DFT results

Si(100)-(2×1), with one H on each dimer atom, band of the wag of CH2 bonded to C and N (mixed with the umbrella of CH3 bonded to C; 3 modes per cell) at the reacting site after the step Si-H* + Hf(NEtMe)4 → Si-Hf(NEtMe)3* + HNEtMe, 1.2 nm² cell by PBEsol (remark: the product may have lower forms) -> intensity-weighted harmonic frequency ΣI_iω_i/ΣI_i 1307 cm⁻¹
hexagonal AsCV2 (P63/mmc), r2SCAN structure by r2SCAN -> Fermi velocity averaged over the Fermi surface 3.92 ×10⁵ m/s
HfZrO4 (Pc), N on O's site, polar orthorhombic phase, Hf and Zr in alternate (001) planes, charge +1, on the O site with 2 Hf at 2.04 to 2.13 Å and 1 Zr at 2.17 Å, atom: O with 1 N at 1.54 Å, 1 Hf at 2.03 Å and 1 Zr at 2.15 Å, 1.5 Å from the defect by r²SCAN ΔSCF (remark: such values missed their lab check) -> O 1s BE shift referenced to the same crystallographic site in the pristine host 1.90 eV, O 1s core-level shift with respect to the site-averaged pristine bulk value 1.68 eV, O 1s BE shift due to initial-state effects, relative to the same lattice site in the pristine bulk 1.98 eV, final-state term of the O 1s CLS (referenced to the equivalent site in the defect-free bulk) -0.08 eV
4H-silicon carbide (P63mc), Cl-on-C substitution (Cl_C), 4H polytype, charge 0, spin 1/2, on the hexagonal site of C, about Cs symmetry, nucleus: C with 4 Si at 1.83 to 1.91 Å, 1.83 Å from the atom with the most spin, mean of 2 alike by DD-PBE0 on HSE06 geometries -> carbon-13 contact hyperfine coupling 25.0 MHz, anisotropic ¹³C HFC A_aniso (A∥ = A_iso + 2A_aniso) 2.39 MHz, atomic spin population (Voronoi partitioning) 0.034 electrons
Al(N(CH3)2)3* + CoCl2* → Al(N(CH3)2)3Cl* + CoCl* on the Al/Co-terminated CoAl(110) surface by RPBE//rev-vdW-DF2 (remark: the barrier may be far too high, as the path may not begin at the reactant's lowest pose) -> activation energy relative to the separately adsorbed reactants 1.52 eV
Hf-doped wurtzite Al0.67Sc0.33N with Hf on 18.8% of cation sites and charge-compensating vacancies on 6.25% of cation sites, stress-free, one quasi-random Al20Sc16Hf9N48 cell by r²SCAN+rVV10 (remark: not checked against measurements) -> a-axis lattice parameter 3.482 Å, unit-cell parameter c 4.572 Å
Mo(110)-(2×1) with 0.5 ML of O in threefold hollow sites, Al atom (in CH3AlCl; bonded to C and Cl, and to 2 O of the surface) of reacted AlMe2Cl (split into CH3AlCl (on Mo and O) and CH3 (on Mo)), coverage 0.89 per nm² by RPBE ΔSCF on r²SCAN+rVV10 geometries (remark: its lab check passed, but had no case like this; its calibration, in a metal, may not carry over; other products may be lower) -> Al 2p3/2 core-level binding energy relative to EF (calibrated against one experimental peak) 74.26 eV
methylated amorphous SiO2 (a model of SiOCH), with 2.8 Si-CH3 and 1.4 OH per nm², reaction C6H15Si* + H2 → C6H16Si + H* at a full inhibitor layer of butyl(dimethylamino)dimethylsilane (bound by SiMe2(nBu)(NMe2) + H* → SiC6H15* + C2H7N; 0.7 per nm²), 1.45 nm² cell, gas at 10 Pa by transition-state theory on ωB97M-V//r²SCAN+rVV10 (remark: r2SCAN+rVV10 missed its lab check on layers' densities and losses; one patch of a glass that a learned potential made; the slab may have a lower form) -> log10 of the net turnover frequency in s⁻¹ at 150 °C, neglecting competing reactions -29.9, log10 of the net turnover frequency in s⁻¹ at 250 °C, neglecting competing reactions -23.7, log10 of the net turnover frequency in s⁻¹ at 350 °C, neglecting competing reactions -19.5, log10 of the net turnover frequency in s⁻¹ at 450 °C, neglecting competing reactions -16.4
amorphous In-Ga-Zn oxide (In:Ga:Zn = 4:2:3), O atom (bonded to 2 In and 2 Zn at 2.02 to 2.21 Å), defect-free, quenched sample 3 by HSE06 on r²SCAN geometries (remark: such values missed their lab check; a learned potential made the glass) -> C_Q(¹⁷O) 1.75 MHz
gaseous Os(OH)⁻, quintet, anion of: hydroxoosmium by B2GP-PLYP-D3(BJ)//ωB97X-D3(BJ) -> triplet–quintet electronic energy gap, E(triplet) − E(quintet) 0.45 eV
bare C54-TiSi2(001) slab, reaction Ru(cymene)(chd) → Ru(cymene)* + chd* (with further changes of bonds; Ru(cymene)(chd) = (1,3-cyclohexadiene)(p-cymene)ruthenium), 1.57 nm² cell by r²SCAN+rVV10 (remark: the slab has a lower form) -> lower bound for the imaginary normal-mode frequency of the first-order saddle point 70 cm⁻¹
a-InGaZnO4 obtained at a quenching rate of 270 K ps⁻¹, O atom (bonded to 2 In, 1 Ga and 1 Zn; 2.96 Å from the defect) at interstitial H (charge -1; as H on metal; nearest metals Zn at 1.7 Å, In at 1.8 Å, Zn at 2.9 Å, Ga at 3.2 Å and In at 3.4 Å) by HSE06 on r²SCAN geometries (remark: such values missed their lab check; a learned potential made the glass; usually not the lowest form at this charge; includes a lasting rearrangement of the glass) -> C_Q(¹⁷O) 1.45 MHz
hcp calcium by r²SCAN + Boltzmann transport with electron-phonon scattering -> ρa(295 K), phonon-limited 8.73 micro-ohm cm, ρc(295 K), phonon-limited 6.94 micro-ohm cm, electron-phonon resistivity ρe-ph at 295 K (inverse of the orientationally averaged conductivity) 8.04 micro-ohm cm, EMFP at 295 K (ρλ product / phonon-limited resistivity) 20.4 nm
gas-phase ligand-exchange TS for TaCl5 + SiH2I2 → TaCl4I + SiH2ClI, singlet path by ωB97X-D3(BJ) -> breaking Ta–Cl bond length 2.56 Å, MBO(Ta–Cl) for the breaking bond 0.54, breaking Si–I bond length 2.73 Å, MBO(Si–I) for the breaking bond 0.63, Ta···I separation in the nascent bond 2.81 Å, Mayer bond order of the developing tantalum–iodine bond 0.72
the gas-phase dissociation OsS2 → OsS + S by CCSD(T)//ωB97X-D3(BJ) (remark: not checked against measurements; some of this molecule's thresholds have a large triples correction) -> bond dissociation energy at 0 K 4.89 eV
second intermediate in the aqueous cleavage of the Si-O bond of Si(NHSiH3)2(OH)-OSiH3 (a cluster model of silicon oxynitride) by water (helped by H3PO4), 3 further explicit waters, etchant at 1 mol/L, associative path; at this point: adduct by ωB97M-V/SMD//B3LYP-D4 -> bond order (Wiberg) of the Si–O linkage to the departing fragment 0.66, IAO charge on the central Si atom 1.80 e, q_IAO(leaving O) -1.01 e
bare Pt(111) following bromine adsorption, 1.2 × 10¹⁴ cm⁻² Br added, 0.80 nm² cell by RPBE//r²SCAN+rVV10 (remark: r2SCAN+rVV10 missed its lab check on level shifts; r2SCAN+rVV10's magnetism here may be an artefact) -> work function (WF) 5.14 eV, shift in work function (ΔΦ) caused by the surface modification -0.36 eV
the aqueous oxidation of the Si-Si bond of SiH3-SiH3 (a cluster model of silicon) by HO2⁻, 3 further explicit waters, etchant at 1 mol/L, multistep oxidation by r²SCAN-D4/SMD//B3LYP-D4 (remark: this method missed its lab check; the change with temperature is unreliable) -> log10 of the per-bond transition state theory rate in s⁻¹ at 80 °C in 1 M etchant 6.8
P21/c monoclinic HfO2 with 6.25% La and 3.12% Ce cation-site substitution and 1.56% compensating O-site vacancies, stress-free, one quasi-random Hf29La2CeO63 cell by LDA (remark: not checked against measurements) -> shortest pseudocubic lattice parameter 5.086 Å, intermediate-length cell edge in the pseudocubic setting 5.187 Å, longest pseudocubic lattice parameter 5.224 Å
gas-phase dissociative electron attachment e⁻ + HNiPr2 → NHiPr + iPr⁻, parent molecule: diisopropylamine by r²SCAN-D4//ωB97X-D3(BJ) (remark: not checked against measurements) -> thermochemical onset at 0 K 3.42 eV
non-crystalline Si3N4 with 4.3 surface NH2 and 4.3 surface NH per square nanometer, HfCl4 adsorbed on a full inhibitor layer of dichlorodimethylsilane (bound by SiMe2Cl2 + H* → SiC2H6Cl* + HCl; 2.6 per nm²), 1.16 nm² cell, gas at 10 Pa by transition-state theory on optB88-vdW//r²SCAN+rVV10 (remark: not checked against measurements; one patch of a glass that a learned potential made; the slab has a lower form; with estimated vibrations) -> common logarithm of the fraction of sites occupied by the intact molecule at equilibrium at 250 °C, disregarding reactions -8.3
the first transition state in the aqueous cleavage of the Ga-O bond of Ga(OH)2(H2O)-OGa(OH)2(H2O) (a cluster model of Ga2O3) by H3PO4, 3 further explicit waters, etchant at 1 mol/L, a path on which the metal first binds the new group; at this point: Ga-O forms by B3LYP-D4/C-PCM -> Ga-O bond distance (bond to the leaving group) 1.904 Å, absolute value of the imaginary frequency 73 cm⁻¹, interatomic distance r(Ga-O) for the developing bond 2.842 Å, angle of the bond being formed to the leaving-group bond 83 degrees
single Mo adatom on one pseudomorphic layer of Cu grown on Ir(111) by PBEsol (remark: not checked against measurements; the adatom is metastable, as it's lower once it enters or rearranges the surface; it may sink or react before it hops; it's partly embedded in the top layer; the added element's arrangement is assumed) -> lowest hopping diffusion barrier 1.391 eV, E_exch, barrier for swapping with a top-layer atom 0.205 eV
gaseous Mo(CO)5(PH3), name: pentacarbonyl(phosphine)molybdenum by ωB97M-V//ωB97X-D3(BJ) -> cation relaxation energy (E_relaxed − E_neutral geometry) -0.36 eV